Simulation summary

## PbSn3S4 (No. 6), 119Sn nuclear gamma resonance (NGR) spectrum
r2SCAN+rVV10 results
mean isomer shift against CaSnO3 or SnO2: 3.33 mm/s

## La4Mg5Sn6 (No. 36), 119Sn nuclear gamma resonance (NGR) spectrum
r2SCAN results
mean isomer shift against CaSnO3 or SnO2: 1.88 mm/s

## Ba3Ga2Sn7 (P2/m), 119Sn Mössbauer spectrum
r2SCAN results
mean isomer shift against CaSnO3 or SnO2: 2.47 mm/s

## Ca2Pd4Sn3Sb (No. 115), 119Sn nuclear gamma resonance (NGR) spectrum
r2SCAN results
mean isomer shift against CaSnO3 or SnO2: 1.86 mm/s